1. hexagonal BN(0001)/hexagonal SrAgP(0001) interface: r2SCAN+rVV10 with HSE06 band edges E_v(BN) - E_v(SrAgP) -5.37 eV, E_c(BN) - E_c(SrAgP) -0.799 eV
2. orthorhombic AlTaO₄(001)/tetragonal MgF₂(101) interface: r2SCAN+rVV10 with HSE06 band edges E_v(AlTaO₄) - E_v(MgF₂) 2.46 eV, E_c(AlTaO₄) - E_c(MgF₂) -2.19 eV
3. cubic K₂Se(111)/cubic Ge(111) interface: r2SCAN+rVV10 with HSE06 band edges E_v(K₂Se) - E_v(Ge) -1.36 eV, E_c(K₂Se) - E_c(Ge) 0.933 eV
4. Ima2 Ca2Al2O5(010) on P3221 SiO2(10-10): r2SCAN+rVV10 with HSE06 band edges E_v(Ca₂Al₂O₅) - E_v(SiO₂) 2.24 eV, E_c(Ca₂Al₂O₅) - E_c(SiO₂) -0.338 eV
5. Fddd SrN6(001) on Pm-3m TlCl(110): r2SCAN+rVV10 with HSE06 band edges E_v(SrN₆) - E_v(TlCl) -0.919 eV, E_c(SrN₆) - E_c(TlCl) 1.73 eV
6. rhombohedral CdCN₂(011̄2)/trigonal SrZn₂P₂(0001) interface: r2SCAN+rVV10 with HSE06 band edges E_v(CdCN₂) - E_v(SrZn₂P₂) -1.12 eV, E_c(CdCN₂) - E_c(SrZn₂P₂) 1.03 eV
7. I4/mmm Ba4Sb2O(001) on P4/nmm Ba2OTe(001): r2SCAN+rVV10 with HSE06 band edges E_v(Ba₄Sb₂O) - E_v(Ba₂OTe) 1.07 eV, E_c(Ba₄Sb₂O) - E_c(Ba₂OTe) -0.391 eV
8. triclinic HfZrO₄(110) [baddeleyite (110)]/tetragonal Ca₄As₂O(101) interface: r2SCAN+rVV10 with HSE06 band edges E_v(HfZrO₄) - E_v(Ca₄As₂O) -3.20 eV, E_c(HfZrO₄) - E_c(Ca₄As₂O) 0.308 eV